Computed values

With r2SCAN+rVV10//rev-vdW-DF2, we obtain for the reaction SiHN(C(CH3)(NCH(CH3)2))(CH(CH3)2)* → SiN(C(CH3)(NCH(CH3)2))(CH(CH3)2)* + H* on Ni/Si-terminated NiSi(010) (axes b < a < c) (remark: the same calculation in rev-vdW-DF2 missed its lab check) a reaction barrier measured from the adsorbed reactant of 0.59 eV.

With RPBE//rev-vdW-DF2, we obtain for the step 1,3-cyclohexadiene* → cyclo[CH2CHCHCHCHCH]* + H* on Ru(0001) bearing a precoverage of 2.9 PF3 per nm² (1.02 nm² cell, chd: 1,3-cyclohexadiene) a reaction barrier measured from the adsorbed reactant of 0.16 eV and a coverage-induced shift of the transition-state energy from its clean-surface value, both relative to the gas phase of 0.58 eV.

Calculations on CH3CHCH(a) → CH3CCH(a) + H(a) on the Ir(100) facet with optB88-vdW//rev-vdW-DF2 (remark: the same calculation in rev-vdW-DF2 missed its lab check) yield a reaction barrier measured from the adsorbed reactant of 0.11 eV.

With RPBE//rev-vdW-DF2, we obtain for CH3C(O)O(a) → CH2C(O)O(a) + H(a) on the Rh(100) facet a reaction barrier measured from the adsorbed reactant of 1.11 eV.

With r2SCAN+rVV10//rev-vdW-DF2, we obtain for CH3CH2OH* → CH2CH2OH* + H* on Mo(110) precovered with 1.7 C6H6/nm² (supercell area of 1.75 nm²) (remark: the same calculation in rev-vdW-DF2 missed its lab check on clean surfaces' barriers) a reaction barrier measured from the adsorbed reactant of 0.71 eV and a reverse barrier height, E_b,rev, from products at infinite separation on the surface of 1.30 eV.

Calculations on acac dissociation from adsorbed Al(C2H5)(acac) on Al-terminated NiAl(100) (acac: acetylacetonate) with r2SCAN+rVV10//rev-vdW-DF2 (remark: the same calculation in rev-vdW-DF2 missed its lab check; the saddle has no imaginary mode on a rigid slab) yield a reaction barrier measured from the adsorbed reactant of 1.10 eV.

Calculations on the reaction Ru(chd)(CO)3* → Ru(cyclo[CH2CHCHCHCHCH])(CO)3* + H* on Al-terminated RuAl(100) precovered with 1.9 CH3CH(CH2)CH3 per nm² (1.61 nm² cell, chd: 1,3-cyclohexadiene) with rev-vdW-DF2 (remark: this method missed its lab check on clean surfaces' barriers) yield a reaction barrier measured from the adsorbed reactant of 1.17 eV.

Calculations on the reaction hfac* → CF3C(O)CC(CF3)O* + H* on Al/Cu-terminated θ-CuAl2(101) (hfac: hexafluoroacetylacetonate) with optB88-vdW//rev-vdW-DF2 (remark: the same calculation in rev-vdW-DF2 missed its lab check; the surface itself rearranges) yield a reaction barrier measured from the adsorbed reactant of 1.63 eV.

With optB88-vdW//rev-vdW-DF2, we obtain for the reaction CoCp(CO)2* → Co(CO)2* + (Cp)* on Si-terminated CoSi2(111) precovered with 6.1 Co per nm² (supercell area of 1.49 nm²) (remark: the same calculation in rev-vdW-DF2 missed its lab check on clean surfaces' barriers; an adsorbed state may be short-lived; it may split as it lands; DFT didn't follow the whole path) a reaction barrier measured from the adsorbed reactant of 0.88 eV.

Calculations on CH2CH2NCH2* dissociation to C2H4* + CH2N* on Ni2Al3(10-11)-Al with RPBE//rev-vdW-DF2 yield a reaction barrier measured from the adsorbed reactant of 0.92 eV.

With r2SCAN+rVV10//rev-vdW-DF2, we obtain for the reaction SiH2Br2* → SiH2Br* + Br* on Si-terminated HfSi(210) (axes b < c < a) (remark: the same calculation in rev-vdW-DF2 missed its lab check; it probably has a faster way to split) a reaction barrier measured from the adsorbed reactant of 0.20 eV and an apparent activation barrier, referenced to the gas-phase reactant of -1.86 eV.